According to r2SCAN, Zr4NiIr [I422, tetragonal] has an electrons per atom (filled shells, Zr 4d) of 3.1, a band centre from the Fermi level (filled shells, Zr 4d) of -1.68 eV, an electrons per atom (filled shells, Ni 3d) of 8.8, a band centre from the Fermi level (filled shells, Ni 3d) of -2.18 eV, an electrons per atom (filled shells, Ir 5d) of 8.0 and a band centre from the Fermi level (filled shells, Ir 5d) of -3.42 eV.
At the r2SCAN level, BaNi2Ga [R-3m, rhombohedral] shows a volume of 20.8 Å³/atom.
At the r²SCAN+rVV10 level, Tl2Ac2US6 [C2/m, monoclinic] shows an electron effective mass of 14.00 m_e.
At the r²SCAN+rVV10 level, NiMn2Se3 [P2_1/m, monoclinic] shows a mean Bader charge (Ni) of 0.25 e, a mean Bader charge (Mn) of 1.12 e and a mean Bader charge (Se) of -0.83 e.